Calculated properties

| compound | case | theory | remark | Et − EV (+1/-1, o-Hf0.5Zr0.5O2) [eV] |
|---|---|---|---|---|
| oxygen-vacancy–hydrogen complex near the interface of o-Hf0.5Zr0.5O2(100) grown on a-SiO2 | in orthorhombic Hf0.5Zr0.5O2, 5.9 Å from interface 1 | HISS | one site in one model; the same calculation in HSE06 missed its lab check | 5.61 |